1. CaLa$_{2}$S$_{4}$ (calcium lanthanum sulphide) in Pnma, #62: r2SCAN+rVV10 mean Bader basin volume (Ca) 14.5 Å³, mean Bader basin volume (La) 21.1 Å³, mean Bader basin volume (S) 32.6 Å³
2. AlZr$_{3}$ in Pmmn, #59: r²SCAN field gradient Vzz (Al) 0.71 ×10²¹ V/m², field gradient's asymmetry (Al) 0.06, quadrupole coupling size (Al) 2.52 MHz, highest NQR line (Al) 0.754 MHz
3. PtNiLi$_{4}$O$_{6}$ in C2, #5: r2SCAN+U electron mass (at 7° from [101]) 0.99 m_e, electron mass (along b) 2.1 m_e, electron mass (at 6° from [10−1]) 7.7 m_e
4. GaLiFr$_{2}$F$_{6}$ in P-3m1, #164: r²SCAN electron density of states mass 0.43 m_e, effective density of conduction states at 300 K 7e+18 per cm³, distance to the next conduction band 2.14 eV, hole mass 19 m_e, hole density of states mass 23 m_e, effective density of valence states at 300 K 2.7e+21 per cm³